Compound & Space group & Theory & Shear modulus [GPa] & Young's modulus [GPa] \\
\hline
Co₁₂Pt₁₇ & I4̄3m, No. 217 & r²SCAN & 58 & 160 \\
Be₅Pd₂Rh₄ & I4/mmm, No. 139 & r²SCAN & 96 & 249 \\
BiKO₃ & R3̄, No. 148 & r²SCAN & 27 & 70 \\
chalcopyrite BeSnAs2 & I-42d & r²SCAN & 47 & 114 \\
AuC₂Nb₂STa & P6̄m2, No. 187 & r²SCAN & 92 & 239 \\
MnO₅Tc & I4̄, No. 82 & r²SCAN & 29 & 65 \\
InNi₂SbSn₂ & R3̄m, No. 166 & PBEsol & 35 & 94 \\
Bi₂S₂Te₂Zn & R3̄m, No. 166 & r2SCAN+rVV10 & 18 & 45 \\
Cu₃NaO₄ & Pm3̄n, No. 223 & r²SCAN & 55 & 150 \\
C₄₁Si₃₉ & P4̄2m, No. 111 & r²SCAN & 205 & 475 \\
CsNbWO5F2 & P21 & r2SCAN+rVV10 & 32 & 78 \\
KC₂PO₄N₄H₆ & Fdd2, No. 43 & r²SCAN & 13 & 33 \\